DFT results

According to r2SCAN+D3(BJ)+SOC, Hf5Nb3In4 [No. 8] (remark: doubtful: it includes the strain energy of another functional's geometry) has an alloy formation enthalpy from the Cmcm parent compounds Nb2In and Hf2In of 11.37 meV/atom.